DFT results

transition-state theory on rev-vdW-DF2//r2SCAN+rVV10 (no better than guessing on published processes) run on adsorbate-free W(110) against non-crystalline Si₃N₄ with 4.3 NH₂ and 4.3 NH per square nanometre, initial uptake of MoF6 after the inhibitor bis(dimethylamino)dimethylsilane (100 Pa; a layer with a one-molecule gap in each cell wherever it stays), partial pressure of the precursor: 10 Pa (remark: this method missed its lab check on sticking probabilities; first steps on ideal surfaces, not a film's selectivity; one patch of a glass that a learned potential made; the slab has a lower form; this approach missed its lab check on selectivity; uptake on W(110) may be too high) finished: log10[uptake rate on W(110) / uptake rate on Si₃N₄] at 250 °C = 2.2, log10[uptake rate on W(110) / uptake rate on Si₃N₄] at 400 °C = 2.9, log10[uptake rate on W(110) / uptake rate on Si₃N₄] at 550 °C = 3.3